Formula & Space group & Case & Method & Electronic density of states near the Fermi level (within about 0.4 eV) [states/eV per atom] \\
\hline
In3Te4 & R-3m & Se substituting for Te (3-fold site), 1 in 16 & optB88-vdW & 0.257 \\